DFT results

| Crystal | Symmetry | Case | Theory | Remark | Result |
|---|---|---|---|---|---|
| Al2AsB4N5 | R3 | Cd(Al) (site 2 of 2), 1 out of 8 | PBEsol+D3(BJ) | doubtful: it includes the strain energy of another functional's geometry | substitution energy 5.49 eV |
| TaTi5In2 | I4/mmm | - | optB88-vdW | doubtful: it includes the strain energy of another functional's geometry | energy of mixing from Ti3In and Ta3In in the P4/mmm structure -56.77 meV/atom |
| ZrGeO4 (zirconium germanate) | C2/c | Fe(Zr), 1 out of 4 | DFT (PBEsol) | doubtful: it relaxed to a cell whose proportions differ from the given one's by over 8% | substitution energy 9.55 eV |
| NaMnO4 (sodium permanganate) | P21/c | V(O)× (site 4 of 4), calculated in a cell of 24 atoms | HSE06 hybrid DFT | - | calculated gap between filled and empty levels 2.215 eV; net spin moment of the cell 2 μB; largest spin moment on one atom 0.826 μB |